Computed values

## In-Ga-O in the amorphous phase (In:Ga at. ratio 1:1), O atom (bonded to 3 In; 3.57 Å from the defect) at an O vacancy holding one H (charge -1; as H on metal; the missing O was bonded to 3 In; nearest metals In at 1.7 Å, In at 1.9 Å, In at 2.4 Å, Ga at 3.4 Å and In at 3.4 Å)
DFT (r2SCAN) results
remark: not checked against measurements; a learned potential made the glass; metals trap two of the electrons, and in HSE06 such forms are almost never as stable as charge +1; without the cell's charged background, about 0.2 eV higher per unit of positive charge; with the core hole its sign may differ
initial-state chemical shift of the O 1s binding energy from its mean in the defect-free film: -0.21 eV
ΔEB(O 1s, initial state) with respect to the same site in the defect-free cell: -0.07 eV

## underdense amorphous InGaZnO4 of density 5.24 g/cm³, O atom (bonded to 2 In and 2 Zn; 2.57 Å from the defect) at interstitial H (charge +1; as a hydroxyl; nearest metals Ga at 2.3 Å, Zn at 2.5 Å, In at 2.6 Å, Ga at 2.8 Å and Zn at 3.4 Å)
DFT (r2SCAN) results
remark: not checked against measurements; a learned potential made the glass; includes a lasting rearrangement of the glass; without the cell's charged background, about 0.2 eV higher per unit of positive charge; with the core hole its sign may differ
initial-state chemical shift of the O 1s binding energy from its mean in the defect-free film: 0.02 eV
ΔEB(O 1s, initial state) with respect to the same site in the defect-free cell: 0.34 eV

## amorphous In-Ga-Zn oxide (In:Ga:Zn = 2:1:2), O atom (bonded to 2 In and 2 Zn; 2.85 Å from the defect) at an O vacancy holding two H (charge +2; as one H on metal and a hydroxyl; the missing O was bonded to 3 In and 1 Ga; nearest metals Ga at 1.8 Å, In at 2.3 Å, In at 2.5 Å, In at 2.5 Å and Ga at 3.6 Å)
DFT (r2SCAN) results
remark: not checked against measurements; a learned potential made the glass; without the cell's charged background, about 0.2 eV higher per unit of positive charge; with the core hole its sign may differ
initial-state chemical shift of the O 1s binding energy from its mean in the defect-free film: 0.45 eV
ΔEB(O 1s, initial state) with respect to the same site in the defect-free cell: 0.17 eV

## In-Ga-O in the amorphous phase (In:Ga at. ratio 2:1), O atom (bonded to 2 In and 1 Ga; 2.75 Å from the defect) at an O vacancy holding one H (charge -1; as H on metal; the missing O was bonded to 2 In and 1 Ga; nearest metals In at 1.8 Å, In at 2.2 Å, Ga at 2.9 Å, Ga at 3.2 Å and Ga at 3.2 Å)
DFT (r2SCAN) results
remark: not checked against measurements; a learned potential made the glass; it may ionize in a larger cell; metals trap two of the electrons, and in HSE06 such forms are almost never as stable as charge +1; without the cell's charged background, about 0.2 eV higher per unit of positive charge; with the core hole its sign may differ
initial-state chemical shift of the O 1s binding energy from its mean in the defect-free film: -0.12 eV
ΔEB(O 1s, initial state) with respect to the same site in the defect-free cell: 0.24 eV

## amorphous In-Ga-Zn oxide (In:Ga:Zn = 1:1:2), O atom (bonded to 2 Ga and 1 Zn; 2.62 Å from the defect) at interstitial H (charge -1; as a hydroxyl; nearest metals Zn at 2.5 Å, Zn at 2.6 Å, Ga at 2.9 Å, In at 3.4 Å and Ga at 3.5 Å)
DFT (r2SCAN) results
remark: not checked against measurements; a learned potential made the glass; metals trap two of the electrons, and in HSE06 such forms are almost never as stable as charge +1; without the cell's charged background, about 0.2 eV higher per unit of positive charge; with the core hole its sign may differ
initial-state chemical shift of the O 1s binding energy from its mean in the defect-free film: -0.17 eV
ΔEB(O 1s, initial state) with respect to the same site in the defect-free cell: 0.07 eV

## amorphous oxide with a metal composition of In:Ga:Zn = 1:1:4, O atom (bonded to 1 In and 3 Zn; 3.00 Å from the defect) at an O vacancy holding two H (charge 0; as two H on metals; the missing O was bonded to 1 Ga and 2 Zn; nearest metals Zn at 1.8 Å, Zn at 1.9 Å, Ga at 2.4 Å, Zn at 3.3 Å and Ga at 3.3 Å)
DFT (r2SCAN) results
remark: not checked against measurements; a learned potential made the glass; with the core hole its sign may differ
initial-state chemical shift of the O 1s binding energy from its mean in the defect-free film: 0.49 eV
ΔEB(O 1s, initial state) with respect to the same site in the defect-free cell: 0.09 eV

## amorphous In-Ga-Zn oxide (In:Ga:Zn = 2:1:1), O atom (bonded to 3 Ga; 2.74 Å from the defect) at an O vacancy holding two H (charge 0; as two H on metals; the missing O was bonded to 2 Ga and 1 Zn; nearest metals Ga at 1.9 Å, Zn at 1.9 Å, Ga at 2.2 Å, Ga at 2.8 Å and In at 3.6 Å)
DFT (r2SCAN) results
remark: not checked against measurements; a learned potential made the glass; includes a lasting rearrangement of the glass; with the core hole its sign may differ
initial-state chemical shift of the O 1s binding energy from its mean in the defect-free film: -0.08 eV
ΔEB(O 1s, initial state) with respect to the same site in the defect-free cell: -0.51 eV

## amorphous oxide with a metal composition of In:Ga:Zn = 2:2:1, O atom (bonded to 2 In and 2 Ga; 3.67 Å from the defect) at interstitial H (charge -1; as H on metal; nearest metals Ga at 1.8 Å, In at 2.0 Å, In at 2.7 Å, In at 3.0 Å and Ga at 3.0 Å)
DFT (r2SCAN) results
remark: not checked against measurements; a learned potential made the glass; usually not the lowest form at this charge; without the cell's charged background, about 0.2 eV higher per unit of positive charge; with the core hole its sign may differ
initial-state chemical shift of the O 1s binding energy from its mean in the defect-free film: 0.26 eV
ΔEB(O 1s, initial state) with respect to the same site in the defect-free cell: -0.31 eV

## amorphous oxide with a metal composition of In:Ga:Zn = 4:2:3, O atom (bonded to 1 In and 3 Zn; 2.78 Å from the defect) at an O vacancy holding two H (charge 0; as two H on metals; the missing O was bonded to 3 In and 1 Zn; nearest metals Zn at 2.1 Å, In at 2.2 Å, In at 2.3 Å, In at 2.5 Å and Zn at 3.1 Å)
DFT (r2SCAN) results
remark: not checked against measurements; a learned potential made the glass; with the core hole its sign may differ
initial-state chemical shift of the O 1s binding energy from its mean in the defect-free film: -0.37 eV
ΔEB(O 1s, initial state) with respect to the same site in the defect-free cell: 0.17 eV

## amorphous Ga2O3, O atom (bonded to 3 Ga; 2.69 Å from the defect) at interstitial H (charge -1; as H on metal; nearest metals Ga at 1.5 Å, Ga at 2.9 Å, Ga at 2.9 Å, Ga at 3.0 Å and Ga at 3.3 Å)
DFT (r2SCAN) results
remark: not checked against measurements; a learned potential made the glass; usually not the lowest form at this charge; without the cell's charged background, about 0.2 eV higher per unit of positive charge; with the core hole its sign may differ
initial-state chemical shift of the O 1s binding energy from its mean in the defect-free film: -0.24 eV
ΔEB(O 1s, initial state) with respect to the same site in the defect-free cell: -0.12 eV

## amorphous oxide with a metal composition of In:Ga:Zn = 1:3:6, O atom (bonded to 1 Ga and 3 Zn; 3.41 Å from the defect) at an O vacancy (charge 0; the missing O was bonded to 1 Ga and 3 Zn; nearest metals Zn at 1.4 Å, Zn at 1.6 Å, Zn at 2.0 Å, Ga at 2.5 Å and Zn at 2.9 Å)
DFT (r2SCAN) results
remark: not checked against measurements; a learned potential made the glass; with the core hole its sign may differ
initial-state chemical shift of the O 1s binding energy from its mean in the defect-free film: -0.01 eV
ΔEB(O 1s, initial state) with respect to the same site in the defect-free cell: -0.03 eV

## amorphous In-Ga-Zn oxide (In:Ga:Zn = 3:2:1), O atom (bonded to 2 In, 1 Ga and 1 Zn; 2.54 Å from the defect) at an O vacancy (charge 0; the missing O was bonded to 3 In and 1 Ga; nearest metals In at 1.4 Å, Ga at 2.1 Å, In at 2.3 Å, In at 2.6 Å and Zn at 3.3 Å)
DFT (r2SCAN) results
remark: not checked against measurements; a learned potential made the glass; it may ionize in a larger cell; with the core hole its sign may differ
initial-state chemical shift of the O 1s binding energy from its mean in the defect-free film: -0.17 eV
ΔEB(O 1s, initial state) with respect to the same site in the defect-free cell: 0.22 eV

## amorphous oxide with a metal composition of In:Ga:Zn = 1:2:1, O atom (neighbours Ga at 1.83 Å (which has 4 O), Ga at 1.91 Å (4 O), Zn at 2.02 Å (4 O); 2.09 Å from the defect) at an O vacancy holding one H (charge +1; as H on metal; the missing O was bonded to 1 In, 2 Ga and 1 Zn; nearest metals Ga at 1.8 Å, Ga at 2.1 Å, In at 2.2 Å, Zn at 2.4 Å and Zn at 3.6 Å)
DFT (r2SCAN) results
remark: not checked against measurements; a learned potential made the glass; without the cell's charged background, about 0.2 eV higher per unit of positive charge; with the core hole its sign may differ
initial-state chemical shift of the O 1s binding energy from its mean in the defect-free film: 0.01 eV
ΔEB(O 1s, initial state) with respect to the same site in the defect-free cell: 0.95 eV

## In-Zn-O in the amorphous phase (In:Zn at. ratio 2:1), O atom (bonded to 2 In and 2 Zn; 3.36 Å from the defect) at interstitial H (charge +1; as a hydroxyl; nearest metals Zn at 2.4 Å, In at 2.7 Å, In at 2.7 Å, Zn at 2.8 Å and In at 2.9 Å)
DFT (r2SCAN) results
remark: not checked against measurements; a learned potential made the glass; includes a lasting rearrangement of the glass; without the cell's charged background, about 0.2 eV higher per unit of positive charge; with the core hole its sign may differ
initial-state chemical shift of the O 1s binding energy from its mean in the defect-free film: 0.23 eV
ΔEB(O 1s, initial state) with respect to the same site in the defect-free cell: -0.09 eV

## amorphous In-Ga-Zn oxide (In:Ga:Zn = 5:1:3), O atom (of a hydroxyl; neighbours Zn at 2.03 Å (which has 4 O), Zn at 2.08 Å (4 O), In at 2.28 Å (6 O); H at 0.996 Å; 1.0 Å from the defect) at interstitial H (charge +1; as a hydroxyl; nearest metals Zn at 2.3 Å, Zn at 2.6 Å, In at 2.6 Å, In at 2.6 Å and Ga at 2.8 Å)
DFT (r2SCAN) results
remark: not checked against measurements; a learned potential made the glass; without the cell's charged background, about 0.2 eV higher per unit of positive charge; with the core hole its sign may differ
initial-state chemical shift of the O 1s binding energy from its mean in the defect-free film: 0.70 eV
ΔEB(O 1s, initial state) with respect to the same site in the defect-free cell: 1.11 eV

## Ga-Zn-O in the amorphous phase (Ga:Zn at. ratio 1:2), O atom (bonded to 4 Zn; 3.37 Å from the defect) at an O vacancy holding one H (charge -1; as H on metal; the missing O was bonded to 4 Zn; nearest metals Zn at 1.6 Å, Zn at 1.8 Å, Zn at 1.9 Å, Zn at 2.1 Å and Zn at 2.9 Å)
DFT (r2SCAN) results
remark: not checked against measurements; a learned potential made the glass; it may ionize in a larger cell; metals trap two of the electrons, and in HSE06 such forms are almost never as stable as charge +1; without the cell's charged background, about 0.2 eV higher per unit of positive charge; with the core hole its sign may differ
initial-state chemical shift of the O 1s binding energy from its mean in the defect-free film: -0.17 eV
ΔEB(O 1s, initial state) with respect to the same site in the defect-free cell: 0.02 eV